- rhombohedral GaFe3Li4O8 (R-3m): HSE06 largest atom-resolved magnetic moment 4.04 Bohr magnetons, Js 1.21 T
- cubic UFeBa2O6 (Fm-3m): r2SCAN largest atom-resolved magnetic moment 3.91 Bohr magnetons, Js 0.48 T, ferromagnetic stabilization energy relative to the lowest competing magnetic order 20 meV per magnetic atom